Simulation summary

compound, symmetry, case, method, remark, result
manganese molybdenum oxide (Mn₂MoO₆), "P1̄, no. 2", -, r2SCAN+U, -, calculated bandgap energy 1.60 eV
nickel tin telluride (NiSn₂Te₃), "P3̄m1, no. 164", -, r2SCAN+rVV10, -, mean atomic volume 26.8 Å³ per atom
Bi4Fe2O9, P1, -, r2SCAN+rVV10, -, "maximum on-site magnetic moment 3.60 μB; saturation magnetisation μ_0M_s 0.00 T; lowest energy among non-FM spin configurations, referenced to FM -304 meV per magnetic atom"
NiBe3O, P-4m2, -, r²SCAN, -, calculated bandgap energy 0.00 eV
intermetallic FeAgAl₂, "Fm3̄m, no. 225", -, r²SCAN, -, "maximum on-site magnetic moment 2.05 μB; saturation magnetisation μ_0M_s 0.00 T; magnitude of the spin polarisation of the Fermi-level density of states 0.00 %; lowest energy among non-FM spin configurations, referenced to FM -62 meV per magnetic atom"
gallium tin oxide (GaSnO₂), "Pna2₁, no. 33", -, r2SCAN+rVV10, -, calculated bandgap energy 0.27 eV
I1 O6 Ru1 Sr2, "P2₁/c, no. 14", -, r²SCAN, -, E_form -1.76 eV per atom
strontium hydride iodide (SrHI), "P4/nmm, no. 129", -, diffusion Monte Carlo on cohesion (with LDA's fixed nodes), -, atomisation energy per atom calculated with diffusion QMC 3.19 eV per atom
titanium ruthenium oxide (TiRu₃O₆), "P2₁/c, no. 14", -, r2SCAN+U, -, magnetic moment per atom 0.00 Bohr magnetons per atom
intermetallic Mn₄Fe₅, "P2₁/m, no. 11", -, r²SCAN, -, maximum on-site magnetic moment 3.50 μB; saturation magnetisation μ_0M_s 0.00 T; magnitude of the spin polarisation of the Fermi-level density of states 0.00 %
cesium copper aluminum telluride (Cs₄CuAlTe₄), "I222, no. 23", -, r²SCAN, -, E_form -1.03 eV per atom
Cs2 Fe2 Hf1 O11 P2, "R32, no. 155", -, HSE, -, calculated bandgap energy 4.55 eV
N4 O1 Sr8, "F4̄3m, no. 216", -, "diffusion Monte Carlo on cohesion (with LDA's fixed nodes, against r2SCAN+rVV10)", -, change in cohesive energy on going from DFT to diffusion QMC -0.30 eV per atom
O1 Sb2, "R3̄m, no. 166", -, r2SCAN+rVV10, -, magnetic moment per atom 0.00 Bohr magnetons per atom
zirconium molybdenum oxide (Zr₂MoO₆), "P1̄, no. 2", -, r2SCAN+U, -, E_form -3.17 eV per atom
chromium monogermanide (CrGe), "P2₁3, no. 198", (100)-oriented surface, r²SCAN, -, surface energy 1.15 J/m2
yttrium zirconium telluride (YZr₂Te₃), "Pmm2, no. 25", -, r2SCAN+rVV10, -, E_form -1.21 eV per atom
Li2BaSn, Pmmn, -, r²SCAN, -, B_0 24 GPa
iridium vanadium oxide (IrV₂O₇), "Pa3̄, no. 205", -, r2SCAN+rVV10, -, E_form -1.96 eV per atom
cobalt gallium tantalum sulfide (Co₂GaTaS₆), "P3̄m1, no. 164", -, r2SCAN+rVV10, -, E_form -0.63 eV per atom
ZnIn2GeN4, Pmn21, -, r²SCAN, -, mean atomic volume 13.4 Å³ per atom
strontium disulfide (SrS₂), "I4/mcm, no. 140", -, r²SCAN, -, magnetic moment per atom 0.00 Bohr magnetons per atom
Co1 Cr1 P3 Pd1 Sr1, "Pnma, no. 62", -, r²SCAN, -, maximum on-site magnetic moment 2.48 μB; saturation magnetisation μ_0M_s 0.00 T; magnitude of the spin polarisation of the Fermi-level density of states 0.00 %
(112) intermetallic Sc₄MnRuIn₂ surface, "P4/mmm, no. 123", -, r²SCAN, -, E_vac − E_F 3.83 eV
intermetallic La₂Pu₃, "I4/mmm, no. 139", -, r2SCAN+rVV10, -, magnetic moment per atom 1.12 Bohr magnetons per atom
copper cobalt scandium oxide (Cu₂CoScO₅), "Cc, no. 9", -, r2SCAN+U, -, magnetic moment per atom 0.00 Bohr magnetons per atom
dicobalt boride (Co₂B), "I4/mcm, no. 140", (211)-oriented surface, r²SCAN, -, E_vac − E_F 4.95 eV
Cs₂Cm₂O₅, "Fmmm, no. 69", -, r²SCAN, the magnetic order is undecided, maximum on-site magnetic moment 5.97 μB; saturation magnetisation μ_0M_s 0.69 T
intermetallic Fe₂Rh, "Cmmm, no. 65", -, r²SCAN, -, "maximum on-site magnetic moment 3.28 μB; saturation magnetisation μ_0M_s 2.12 T; magnitude of the spin polarisation of the Fermi-level density of states 20 %; lowest energy among non-FM spin configurations, referenced to FM 120 meV per magnetic atom"
CsFeO2, Ima2, (310) surface, r2SCAN+U, may be polar, surface energy 0.87 J/m2
Fe3Co5NiGe3, P3m1, -, r²SCAN, -, mean atomic volume 11.7 Å³ per atom
Sc2 Si1 Te5, "P2/m, no. 10", -, r2SCAN+rVV10, -, E_form -0.90 eV per atom